* amorphous InGaZnO4 (cooled at 3 K/ps), Zn atom (bonded to 4 O; 2.91 Å from the defect) at interstitial H (charge +1; as a hydroxyl; nearest metals Zn at 2.4 Å, In at 2.6 Å, In at 2.7 Å, Zn at 2.9 Å and Zn at 3.0 Å): r2SCAN (remark: not checked against measurements; a learned potential made the glass; without the cell's charged background, about 0.2 eV higher per unit of positive charge; with the core hole its sign may differ) Zn 1s binding energy shift in the initial-state approximation, relative to the Zn mean in the pristine film 0.04 eV, defect-induced initial-state shift in the Zn 1s binding energy of the same atom -0.06 eV